crystal & space group & functional & result \\
\hline
Li2BeF4 & R-3 & hybrid DFT (HSE06) & computed band gap 10.1 eV \\
cubic Ba2 O6 Sb1 Sc1 & No. 225 & diffusion Monte Carlo on cohesion (with LDA's fixed nodes) & cohesive energy by diffusion Monte Carlo 5.65 eV per atom \\
orthorhombic Fe6 Nb1 Sb4 Ti3(201) slab & No. 35 & DFT (r2SCAN) & surface energy 1.5 J/m2 \\
triclinic Cu2 Ni1 O5 W1 & No. 2 & r2SCAN+U & largest atomic moment 1.70 μB; magnetisation 0.00 T; lead of parallel spins over the best other order -3.8 meV per magnetic atom \\
MoSbS4 & P3 & r2SCAN+rVV10 & volume 21 Å³/atom \\
orthorhombic Ir2 O6 Pt1 & No. 58 & DFT (r2SCAN) & formation energy -0.8 eV/atom \\
monoclinic Ga1 O2 Sn1 & No. 12 & r2SCAN+rVV10 & volume 15 Å³/atom \\
rhombohedral Ca1 Mg2 O4 V1 & No. 166 & r2SCAN+U & gain of a spin spiral over the lowest collinear order 8.2 meV per magnetic atom; twist of the spin spiral 388 ° per nm; period of the spin spiral 9 Å; angle from collinear of the spiral's nearest spins that turn 60 ° \\